First-principles data

gaseous Y(OH)(OiPr)2⁻, doublet, anion of: hydroxodiisopropoxoyttrium by ωB97X-D3(BJ) -> shortest center-to-ligand Y-O distance 2.066 angstrom, longest centre–ligand distance r_max(Y–O) 2.071 angstrom, smallest oxygen–yttrium–oxygen angle 108 degrees, ∠(O–Y–O)_max 111 degrees